DFT results

Ti at the symmetric tilt GB in hcp Ru with boundary plane (11-21) and tilt axis [1-100], Ru-site substitution, solute areal density 1.19 nm⁻²
functional: PBEsol + Landauer transport
remark: the same calculation in r2SCAN missed its lab check on pure metals' clean boundaries; may not be converged
specific resistance added to the clean boundary's: 0.062 fΩ m²
specific resistance: 0.459 fΩ m²
mean electron reflection probability: 41.7 %
Landauer conductance per area: 0.9090 ×10¹⁵ S/m²

gas-phase reaction Ti(OMe)4(py) → Ti(OMe)4 + pyridine, py: pyridine
functional: CCSD(T)//PBE0-D3(BJ)
remark: not checked against measurements
bond dissociation enthalpy at 298 K: 60.8 kJ/mol

ordered Sc0.125Al0.875N [Cm], Zn_Al, ordered alloy, Wyckoff position 2a, coordinated by 4 N at an average distance of 1.91 Å
functional: DD-RSH-CAM
remark: a lower state may be missing; this method missed its lab check on levels
emission width at 300 K (electron capture at charge 0): 0.56 eV

TiAl3-type HfGa3
functional: RPBE + Boltzmann transport with electron-phonon scattering
remark: the same calculation in r2SCAN missed its lab check
phonon-limited resistivity at 295 K (along a): 12.3 μΩ cm
phonon-limited resistivity at 295 K (along c): 13.9 μΩ cm
phonon-limited resistivity at 295 K (from the conductivity's mean over directions): 12.8 μΩ cm
electron mean free path at 295 K, as ρλ over the phonon-limited resistivity: 11.9 nm

amorphous In-Ga-Zn oxide (In:Ga:Zn = 2:1:1), O atom (bonded to 1 In, 1 Ga and 1 Zn; 3.95 Å from the defect) at interstitial H (charge -1; as H on metal; nearest metals Zn at 1.6 Å, Ga at 1.8 Å, In at 3.0 Å, In at 3.2 Å and Zn at 3.3 Å)
functional: LAK on r2SCAN geometries
remark: such values missed their lab check; a learned potential made the glass; usually not the lowest form at this charge; the sign means little, as η is near 1
quadrupole coupling C_Q of ¹⁷O: -4.67 MHz

the gas-phase reaction ZnH(CF3) → ZnH + CF3
functional: a collision-limit estimate on ωB97M-V//PBE0-D3(BJ)
remark: not checked against measurements
log10 of an upper bound on the high-pressure rate constant in s⁻¹ (200 °C): -16.7
log10 of an upper bound on the high-pressure rate constant in s⁻¹ (300 °C): -10.8
log10 of an upper bound on the high-pressure rate constant in s⁻¹ (400 °C): -6.6

4H-silicon carbide [P6_3mc], C_i, 4H polytype, charge -1, spin 1/2, about Cs symmetry, nucleus: Si with 4 C at 1.78 to 1.90 Å, 1.78 Å from the atom with the most spin, the lower in isotropic coupling's size of 2 such
functional: r2SCAN on HSE06 geometries
remark: the isotropic part lacks core polarization
isotropic ²⁹Si hyperfine coupling a: 31.5 MHz
axial ²⁹Si hyperfine coupling b (A∥ = a + 2b): 0.59 MHz

pristine iridium (111) substrate, C atom (in CH3In; bonded to 3 H and In) of reacted InMe3 (split into CH3In (on Ir) and 2 × CH3 (on Ir)), adsorbate coverage of 0.98 per nm²
functional: r2SCAN on r2SCAN+rVV10 geometries
remark: other products may be lower
Bader charge of C (ground state): -0.38 e

reaction iPr-amd* + O* → CH3CH(CH2)NC(CH3)NCH(CH3)CH3* + OH* on Co(0001), iPr-amd: N,N'-diisopropylacetamidinate
functional: r2SCAN+rVV10//rev-vdW-DF2
remark: not checked against measurements
reaction energy (each species adsorbed separately): -0.17 eV

pristine rutile TiO2(110), etch step CH3F(g) → CH3 (on 1 O) + F (on 1 Ti) (CH3F breaking its C-F bond), 1.15 nm² surface cell
functional: rev-vdW-DF2//r2SCAN+rVV10
remark: not checked against measurements; sensitive to the slab's thickness
activation barrier (from the adsorbed state): 1.73 eV
transition-state energy (relative to the separated reactants): 1.11 eV
reverse barrier: 2.75 eV

gas-phase ligand exchange Ru(CH3)Cp(CO)2 + BH3 → RuHCp(CO)2 + BH2CH3
functional: r2SCAN-D4//ωB97X-D3(BJ)
remark: not checked against measurements
reaction enthalpy at 298 K: -86.5 kJ/mol

intermediate in the aqueous cleavage of the Si-O bond of Si(CH3)2F-OSiH3 (a cluster model of a low-k organosilicate) by HF, 3 further explicit waters, etchant at 1 mol/L, associative path; at this point: adduct
functional: ωB97M-V/SMD//B3LYP-D4
Si-O Wiberg bond order (bond to the leaving group): 0.66
intrinsic atomic orbital charge on the central Si: 1.74 e
intrinsic atomic orbital charge on the leaving O: -0.99 e

ZrO2:Al (Pca2₁, 6.25% cation-site substitution, 1.56% of O sites vacant for charge balance), +2% biaxially strained (001) film, disorder represented by a single Zr30Al2O63 SQS, concerted polarization flip via Pbcm as the oxygens pass between cations from one side of their plane to the other
functional: HSE06 on r2SCAN+rVV10 geometries
remark: the polar phase is strongly distorted
calculated band gap (at the transition state): 4.63 eV

cubic SiC (3C, F-43m) doped with 7.6×10²⁰ cm⁻³ P (1.56% of the Si sites), neutral dopants on a regular lattice, r2SCAN cell of the dopant-free crystal, SOC off
functional: r²SCAN
remark: the same calculation in HSE06 missed its lab check
calculated change in the band gap (undoped host with as many electrons in jellium): -0.006 eV
optical effective mass (undoped host with as many electrons in jellium): 0.343 m_e
unscreened plasma energy (undoped host with as many electrons in jellium): 1.74 eV

low-density a-InGaZnO4 model with ρ = 5.53 g·cm⁻³, In atom (bonded to 6 O at 2.06 to 2.37 Å), quenched sample no. 3, free of defects
functional: r2SCAN with semicore states
remark: such values missed their lab check, which had only other elements; a learned potential made the glass
quadrupole coupling C_Q of ¹¹⁵In: 142 MHz

amorphous In-Ga-Zn oxide (In:Ga:Zn = 2:1:3), O atom (bonded to 1 In, 1 Ga and 2 Zn; to 1 Ga and 2 Zn without the defect; 2.83 Å from the defect) at an O vacancy (charge +2; the missing O was bonded to 1 In, 1 Ga and 2 Zn; nearest metals Zn at 2.1 Å, Zn at 2.1 Å, In at 2.4 Å, Ga at 2.6 Å and In at 3.0 Å)
functional: r²SCAN
remark: not checked against measurements; a learned potential made the glass; without the cell's charged background, about 0.2 eV higher per unit of positive charge; with the core hole its sign may differ
initial-state O 1s binding-energy shift (relative to its element's mean in the defect-free film): 0.67 eV
initial-state O 1s binding-energy shift (relative to the same atom without the defect): 0.31 eV

hydroxylated α-cristobalite SiO2(101) (single silanols, 4.9 OH/nm²), F atom (bonded to B; F-B 1.34 Å) of intact adsorbed BF3, adsorbate coverage of 0.61 per nm²
functional: r2SCAN on r2SCAN+rVV10 geometries
Bader charge of F (ground state): -0.83 e
Bader charge of F (with the core hole, counting its charge): 0.01 e
adsorbate's gain of Bader electrons with the core hole (which overstates the charge transfer): 0.09

gaseous BCl(OH2), name: aquachloroboron
functional: ωB97M-V//ωB97X-D3(BJ)
B 2s share of the orbital emptied by vertical ionization: 58 %
B 2p share of the orbital emptied by vertical ionization: 21 %
Cl 3p share of the orbital emptied by vertical ionization: 10 %
O 2p share of the orbital emptied by vertical ionization: 6 %
share of the orbital emptied by vertical ionization that lies outside the free atoms' occupied shells: 4 %
root-mean-square radius of the orbital emptied by vertical ionization: 1.5 Å

orthorhombic (oIII, Pca2_1) HfO2 with 1.56% of its oxygen sites left vacant without charge compensation, epitaxially constrained to the polar phase's +2% biaxially strained (001) plane, in its own most stable orientation, Hf32O63 cell
functional: r2SCAN+rVV10
remark: not checked against measurements
shortest edge of the pseudocubic cell: 4.955 Å
middle edge of the pseudocubic cell: 5.117 Å
longest edge of the pseudocubic cell: 5.334 Å

H2 on Mo(110) with 2.7 preadsorbed CH2CHCH2 per nm², surface cell area 1.12 nm²
functional: rev-vdW-DF2
net Bader charge on the adsorbate: -0.21 e
work function change on adsorption: -0.05 eV
highest harmonic wavenumber of the adsorbate: 2306 cm-1

Si–Si bond-breaking reaction between H3PO4 and the silicon model molecule SiH3-SiH3 in H2O solution, explicit solvation by 3 extra waters, 1 molar etchant, direct channel, not via an adduct
functional: B3LYP-D4/C-PCM
remark: this method missed its lab check
Gibbs energy rise at 25 °C (between the two points that set ωB97M-V's barrier): 146.7 kJ/mol

Ga dangling bond (backed by three As) with added H near the interface of Al2O3 on In0.5Ga0.5As(110), 0.8-Å depth in In0.5Ga0.5As relative to interface 2, where the lower (110) face of In0.5Ga0.5As meets Al2O3
functional: HSE06
remark: one site in one model; a lower structure may be missing; not checked against measurements
binding energy (positive if bound) relative to interstitial H 8.0 Å into the In0.5Ga0.5As (Fermi level at the VBM of In0.5Ga0.5As): 0.22 eV
binding energy (positive if bound) relative to interstitial H 8.0 Å into the In0.5Ga0.5As (Fermi level at mid-gap of In0.5Ga0.5As): 0.74 eV
binding energy (positive if bound) relative to interstitial H 8.0 Å into the In0.5Ga0.5As (Fermi level at the CBM of In0.5Ga0.5As): 1.26 eV

a single Mo adatom on Ta(110) with Ru in a quarter of its top layer
functional: transition-state theory on RPBE with r2SCAN+rVV10's prefactor
remark: not checked against measurements; the added element's arrangement is assumed
rate per path of hopping in the easiest direction (25 °C): 3.5e-09 s⁻¹
rate per path of hopping in the easiest direction (100 °C): 6.4e-05 s⁻¹
rate per path of hopping in the easiest direction (250 °C): 4.7 s⁻¹
rate per path of hopping in the easiest direction (400 °C): 2300 s⁻¹

the gas-phase ligand exchange SiBr4 + AlH3 → SiHBr3 + AlH2Br
functional: transition-state theory with Eckart tunneling on r2SCAN-D4//ωB97X-D3(BJ)
remark: not checked against measurements; overstated, as the saddle lies below the reactants
log10 of the rate constant in cm³ molecule⁻¹ s⁻¹ (100 °C, high-pressure limit): -13.4
log10 of the rate constant in cm³ molecule⁻¹ s⁻¹ (200 °C, high-pressure limit): -13.4
log10 of the rate constant in cm³ molecule⁻¹ s⁻¹ (300 °C, high-pressure limit): -13.3
log10 of the rate constant in cm³ molecule⁻¹ s⁻¹ (400 °C, high-pressure limit): -13.3